formula & symmetry & case & theory & result \\
\hline
ordered Cd$_{0.6}$Zn$_{0.4}$S$_{0.2}$Te$_{0.8}$ & Cm, monoclinic & - & GW (G0W0@r2SCAN) & calculated lowest direct bandgap 1.747 eV \\
MgSe$_2$ & R$\bar{3}$m, rhombohedral & +2.4% biaxial strain in the (0001) plane & HSE06 hybrid DFT & calculated lowest direct bandgap 1.164 eV; strain-induced change in total energy 7.986 meV atom⁻¹; average in-plane stress (tensile positive) 2.066 GPa \\
MgPb$_4$S$_5$ & R$\bar{3}$m, rhombohedral & at 2 GPa & HSE06 hybrid DFT & calculated lowest direct bandgap 0.959 eV \\
copper(I) dicyanamide & Cmcm, orthorhombic & +1% biaxial strain in the (001) plane & B3LYP & calculated lowest direct bandgap 4.502 eV \\